Simulation summary

Crystal, Symmetry, Case, Theory, Result
BBe₂HO₃, "R3̄c, rhombohedral", "(0001) biaxial strain, ε = -1.5%", HSEsol, calculated E_g 7.6 eV
Rh3Zn2As, P-3m1, -, HSE06, calculated E_g 0.0 eV
Nb₂Se₈SnV, "P3m1, trigonal", -, rev-vdW-DF2, magnetic moment 0.1 μB per atom
Ca2Zr2S3O3, Fmm2, -, evGW0@r2SCAN, calculated minimum direct band gap 2.983 eV
C₂₆H₂₆Cl₂N₂S₃, "P1̄, triclinic", -, TM, calculated E_g 1.1 eV
AgNCO, P21/m, at 3 GPa, GW (G0W0@PBE), calculated E_g 4.8 eV
V₃Zr, "P4/nmm, tetragonal", -, r2SCAN, compression modulus 134 GPa
AsIn₂P, "P4/mmm, tetragonal", -, PBEsol, heat of formation 0.0 eV atom⁻¹